Computed values

Task: estimate the MACE-MPA-0 (machine-learned potential) result for rhombohedral SrCs₂Se₂O₈ (R3̄m, rhombohedral).
Answer: V/N 19 Å^3/atom

Task: estimate the MACE-MPA-0 (machine-learned potential) result for orthorhombic TiZr₃Ge₂ (Fmm2, orthorhombic).
Answer: V/N 19 Å^3/atom

Q: What does PBEsol give for orthorhombic MnTlCl₃ (Pnma, orthorhombic)?
A: The V/N is 24 Å^3/atom.

Q: What does r²SCAN give for orthorhombic HgCd₂S₃ (Cmc2₁, orthorhombic)?
A: The V/N is 26 Å^3/atom.